DFT results

Zn substituting for Al near the a-Al₂O₃/a-InGa₃Zn₂O₈ interface, 2.0 Å from interface 2 in a-Al₂O₃, coordinated by 4 O by HSE06 hybrid DFT (remark: one site in one model; shallow levels aren't counted) -> stable defect charge at EF − EV = 0, with EV that of a-InGa₃Zn₂O₈ 1 e, stable charge state at the CBM of amorphous InGa₃Zn₂O₈ -1 e
Ga substituting for Hf near the a-HfO₂/a-InGa₃Zn₂O₈ interface, 0.8 Å from interface 2 in a-HfO₂, coordinated by 6 O by HSE06 hybrid DFT (remark: one site in one model; shallow levels aren't counted) -> stable defect charge at EF − EV = 0, with EV that of a-InGa₃Zn₂O₈ 1 e, stable charge state at the CBM of amorphous InGa₃Zn₂O₈ -1 e